C8H14CuN4O6 (P21)
functional: r2SCAN+rVV10
site moments (Cu): 0.66 μB

RaCO3 (Pnma)
functional: r2SCAN
distance to the next valence band: 0.00 eV